{"formula": "Al1 O4 Ta1", "sg": "Pbcn", "case": "(001)-plane biaxial strain: -0.5%", "xc": "DFT-PBEsol", "theoretical energy gap [eV]": 3.34}
{"formula": "SnSi3Ge4", "sg": "R3m", "case": "-0.75% biaxial strain in the (0001) plane", "xc": "DFT (LDA)", "theoretical energy gap [eV]": 0.00}